Simulation summary

C15 NbCo2, As_{Co} defect, site fraction 1/16 | r²SCAN | ΔE_sub: -1.5 eV